DFT results

According to PBEsol, Co₅Ni₄Pt₄(100) surface (I4/m, No. 87) (film thickness 9.2 Å) has a density of states within about 0.2 eV of the Fermi level of 1.210 states/eV per atom, a spin polarisation near the Fermi level of -71.16 % and a largest spin moment on one atom of 2.004 μB.

At the r2SCAN level, the (110) surface of Fe5Co3PdNi (P4mm) (3.8 Å film) shows a density of states within about 0.2 eV of the Fermi level of 0.521 states/eV per atom, a spin polarisation near the Fermi level of -46.36 % and a largest spin moment on one atom of 3.311 μB.

According to rVV10, a sheet of TaBSe (R-3m) (1 layer) has a density of states within about 0.2 eV of the Fermi level of 0.225 states/eV per atom.

At the mBEEF level, a 2D sheet of S₈SnTaW₂ (Cm, No. 8) (1L) shows a density of states within about 0.2 eV of the Fermi level of 0.330 states/eV per atom.

At the r²SCAN+rVV10 level, AgAuCaIn(110) surface (F-43m, No. 216) (film thickness 7.3 Å) (remark: doubtful) shows a density of states within about 0.2 eV of the Fermi level of 0.332 states/eV per atom.

At the PBEsol level, a (100) film of Pd5Au7 (about 13 Å thick ({10-12} on the underlying hexagonal axes), with Ni for the outermost Au) shows a density of states within about 0.2 eV of the Fermi level of 0.989 states/eV per atom, a spin polarisation near the Fermi level of -39.68 % and a largest spin moment on one atom of 0.818 μB.

At the rev-vdW-DF2 level, the (10-10) surface of beta-Nb2C (P-31m) (10.9 Å film) shows a density of states within about 0.2 eV of the Fermi level of 0.588 states/eV per atom.

According to r²SCAN+SOC, GaIrZr₄(100) surface (I422, No. 97) (film thickness 16.5 Å) has a density of states within about 0.2 eV of the Fermi level of 0.962 states/eV per atom.

At the PBEsol level, AuBaMg(100) surface (P4/nmm, No. 129) (film thickness 13.4 Å) (remark: doubtful) shows a density of states within about 0.2 eV of the Fermi level of 0.805 states/eV per atom.

At the LDA level, Sr₂Zn₃(110) surface (Cmce, No. 64) (film thickness 7.4 Å) shows a density of states within about 0.2 eV of the Fermi level of 0.732 states/eV per atom.

According to PBEsol, AsAu₂Ba₂Sn(11-20) surface (P-6m2, No. 187) (film thickness 6.9 Å) has a density of states within about 0.2 eV of the Fermi level of 0.795 states/eV per atom.

At the rev-vdW-DF2 level, Ag₂Pd₅(001) surface (C2/c, No. 15) (film thickness 7.1 Å) shows a density of states within about 0.2 eV of the Fermi level of 1.643 states/eV per atom.